Q: What does HSE06 give for a carbon vacancy close to the interface between a SiO₂ overlayer and 4H-SiC(112̄0) (at a depth of 0.7 Å in the 4H-SiC from interface 1, site bound to 4 Si) (remark: one site in one model; the defect moves or rebonds away from this site; includes a wider rearrangement of the stack; not converged with the cell's size; this method missed its lab check)?
A: The spacing of the (q/q−1) and (q+1/q) charge transition levels, U_eff = ε(q/q−1) − ε(q+1/q), at q = +1 is 0.22 eV.

Q: What does r2SCAN give for an N vacancy near the interface of SiO2 on Si3N4 (model 2) (distance to interface 2 = 6.3 Å, in a-Si₃N₄, Si coordination number 3) (remark: one site in one model; the same calculation in HSE06 missed its lab check)?
A: The spacing of the (q/q−1) and (q+1/q) charge transition levels, U_eff = ε(q/q−1) − ε(q+1/q), at q = +1 is -0.09 eV and the spacing of the (q/q−1) and (q+1/q) charge transition levels, U_eff = ε(q/q−1) − ε(q+1/q), at q = 0 is 1.29 eV.

Q: What does HSE06 give for an interstitial H defect in the near-interface region of model 2 of the SiO₂/Si(001) stack (1.4 Å into Si, measured from interface 1, 2 Si bonds (q = +1), 1 Si bonds (q = -1)) (remark: one site in one model; includes a wider rearrangement of the stack; this method missed its lab check)?
A: The spacing of the (q/q−1) and (q+1/q) charge transition levels, U_eff = ε(q/q−1) − ε(q+1/q), at q = 0 is 0.35 eV.

Task: estimate the r2SCAN result for interstitial oxygen near the interface between amorphous Al₂O₃ and the underlying amorphous InGaZn₄O₇ (amorphous Al₂O₃ layer, 0.1 Å away from interface 1, bonded to 2 oxygen when the charge is +2, and to 2 aluminum and 3 zinc when it is -2) (remark: one site in one model; the defect moves or rebonds away from this site; not converged with the cell's size; its depth differs with its charge; the same calculation in HSE06 missed its lab check).
Answer: spacing of the (q/q−1) and (q+1/q) charge transition levels, U_eff = ε(q/q−1) − ε(q+1/q), at q = 0 0.12 eV

Q: What does HSE06 give for oxygen interstitial defect in a-In-Zn-O, In/Zn = 5/1 (where the defect of charge 0 is a peroxide species, each O coordinated to Zn and In, the first at 1.95 and 2.36 Å, the second at 2.12 and 2.15 Å, respectively) (remark: a learned potential made the glass; not checked against measurements, and a related check on crystals missed; a single hole may be bound too weakly; one site in one model; includes a lasting rearrangement of the glass)?
A: The defect correlation energy U_eff is -1.09 eV.

Task: estimate the TASK result for interstitial O near the interface of Al2O3 on Al0.25Ga0.75N(0001) (0.9 Å into the amorphous Al2O3 from interface 1, the Ga face, (0001), of Al0.25Ga0.75N against Al2O3, bonded to 3 Al at charge +1, bonded to 3 Al at charge -2) (remark: one site in one model; the defect moves or rebonds away from this site; its depth differs with its charge; the same calculation in HSE06 missed its lab check).
Answer: spacing of the (q/q−1) and (q+1/q) charge transition levels, U_eff = ε(q/q−1) − ε(q+1/q), at q = 0 1.20 eV

Q: What does HISS give for V_Ga near the interface of an Al₂O₃ layer on the As-terminated In₀.₅Ga₀.₅As(001) surface (d = 8.4 Å from interface 2 into In₀.₅Ga₀.₅As, bottom As-terminated (001) face of In₀.₅Ga₀.₅As facing Al₂O₃, 4-fold As coordination) (remark: one site in one model; the defect moves or rebonds away from this site; not converged with the cell's size; the same calculation in HSE06 missed its lab check)?
A: The spacing of the (q/q−1) and (q+1/q) charge transition levels, U_eff = ε(q/q−1) − ε(q+1/q), at q = 0 is -0.53 eV.

Task: estimate the HSE06 result for In substituting for Hf near the a-HfO₂/a-InGa₃Zn₂O₈ interface (distance to interface 2 = 2.2 Å, in a-HfO₂, O coordination number 6) (remark: one site in one model; involves a charge at which the stack's own anions bond to each other; this method missed its lab check).
Answer: spacing of the (q/q−1) and (q+1/q) charge transition levels, U_eff = ε(q/q−1) − ε(q+1/q), at q = 0 -0.43 eV

Q: What does r2SCAN give for interstitial H near the interface of amorphous Al2O3 on ZnO(11-20) (2.3 Å into the ZnO from interface 1, bonded to 1 O at charge +1, bonded to 2 Zn at charge -1) (remark: one site in one model; the same calculation in HSE06 missed its lab check)?
A: The spacing of the (q/q−1) and (q+1/q) charge transition levels, U_eff = ε(q/q−1) − ε(q+1/q), at q = 0 is -3.34 eV.

Q: What does HISS give for an O vacancy near the interface of SiO₂ on Si₀.₂₅Ge₀.₇₅(001) at its own lattice constant (distance to interface 1 = 1.5 Å, in a-SiO₂, Si coordination number 2) (remark: one site in one model; not converged with the cell's size; the same calculation in HSE06 missed its lab check)?
A: The spacing of the (q/q−1) and (q+1/q) charge transition levels, U_eff = ε(q/q−1) − ε(q+1/q), at q = +1 is -1.40 eV.

Task: estimate the r2SCAN result for interstitial oxygen near the interface between amorphous HfO₂ and the underlying amorphous In₃GaZn₂O₈ (1.4 Å into amorphous HfO₂ from interface 2, bonded to 2 Hf + 1 O at charge 0 and to 2 Hf + 1 Zn at charge -2) (remark: one site in one model; the defect moves or rebonds away from this site; not converged with the cell's size; the same calculation in HSE06 missed its lab check).
Answer: spacing of the (q/q−1) and (q+1/q) charge transition levels, U_eff = ε(q/q−1) − ε(q+1/q), at q = -1 -1.03 eV

Task: estimate the TASK result for interstitial H near the interface of ZrO₂/SiO₂ on Si(001) (a-ZrO₂, 1.4 Å from interface 3 = 2nd SiO₂/ZrO₂ interface, bonds to 1 O (charge +1) or 2 Zr (charge -1)) (remark: one site in one model; the H stays a proton, with its electrons on the stack's own atoms; not converged with the cell's size; the same calculation in HSE06 missed its lab check).
Answer: spacing of the (q/q−1) and (q+1/q) charge transition levels, U_eff = ε(q/q−1) − ε(q+1/q), at q = 0 -1.65 eV

Task: estimate the HISS result for interstitial H near the interface of amorphous SiO2 on monolayer MoS2 (0.4 Å into the monolayer MoS2 from interface 1, bonded to 1 O at charge +1, bonded to 1 S at charge -1) (remark: one site in one model; includes a wider rearrangement of the stack; its depth differs with its charge; the same calculation in HSE06 missed its lab check).
Answer: spacing of the (q/q−1) and (q+1/q) charge transition levels, U_eff = ε(q/q−1) − ε(q+1/q), at q = 0 0.15 eV

Q: What does HSE06+D3(BJ) give for an O vacancy near the interface of amorphous Al₂O₃ on single-layer WSe₂ (distance to interface 2 = 4.3 Å, in a-Al₂O₃, Al coordination number 3) (remark: one site in one model; includes a wider rearrangement of the stack; the defect moves or rebonds away from this site; not converged with the cell's size; a lower structure may be missing; this method missed its lab check)?
A: The spacing of the (q/q−1) and (q+1/q) charge transition levels, U_eff = ε(q/q−1) − ε(q+1/q), at q = +1 is -1.72 eV.

Task: estimate the r2SCAN+rVV10 result for a missing W atom near the interface between an amorphous HfO₂ overlayer and monolayer WSe₂ (depth 3.2 Å in the WSe₂ monolayer from interface 1, 6 Se neighbours) (remark: one site in one model; the carrier is trapped on other atoms nearby; the defect moves or rebonds away from this site; the same calculation in HSE06 missed its lab check).
Answer: spacing of the (q/q−1) and (q+1/q) charge transition levels, U_eff = ε(q/q−1) − ε(q+1/q), at q = +1 0.25 eV, spacing of the (q/q−1) and (q+1/q) charge transition levels, U_eff = ε(q/q−1) − ε(q+1/q), at q = 0 -0.16 eV and spacing of the (q/q−1) and (q+1/q) charge transition levels, U_eff = ε(q/q−1) − ε(q+1/q), at q = -1 0.40 eV

Task: estimate the TASK result for an As vacancy near the heterointerface of In₀.₅Al₀.₅As grown pseudomorphically on In₀.₅Ga₀.₅As(001) (z = 8.1 Å into In₀.₅Al₀.₅As, with z = 0 at interface 2, site surrounded by 2 Al and 2 In nearest neighbours) (remark: one site in one model; the defect moves or rebonds away from this site; includes a wider rearrangement of the stack; not converged with the cell's size; the same calculation in HSE06 missed its lab check).
Answer: spacing of the (q/q−1) and (q+1/q) charge transition levels, U_eff = ε(q/q−1) − ε(q+1/q), at q = -2 -0.31 eV